Sr₂CaRuO₆ [I4/m, no. 87]
functional: HSE06 hybrid DFT
remark: doubtful
computed energy gap: 0.66 eV

LaCuNiGe₂ [I-4m2, no. 119], on the lattice of LaCuAuGe2
functional: MVS
computed energy gap: 0.00 eV

HfSnSSe3 [P3m1], at 1 GPa
functional: r²SCAN+D3(BJ)
remark: doubtful: two programs disagree under rev-vdW-DF2
computed energy gap: 0.61 eV

AgBi3S6 [P-1], +0.8% uniaxial strain along [010]
functional: r2SCAN meta-GGA
computed energy gap: 0.00 eV

Na₂Li₂CaP₂ [R-3m, no. 166], -1.6% uniaxial strain along [1-100]
functional: RS-DDH
computed energy gap: 2.00 eV

Ag₂SnBr₆ [R-3, no. 148], at 4 GPa
functional: HSE06+D3
computed energy gap: 2.33 eV

Mn₂CoAl [F-43m, no. 216], +3% biaxial strain in the (110) plane
functional: HSE06 hybrid DFT
computed energy gap: 0.00 eV

HfSi₃C₄ [R3m, no. 160]
functional: r²SCANh
computed energy gap: 2.03 eV